crystal  symmetry  case  functional  theoretical minimum direct energy gap [eV]
HfZrSi2O8  No. 82  (001)-plane biaxial strain: +1.2%  HSE06  6.195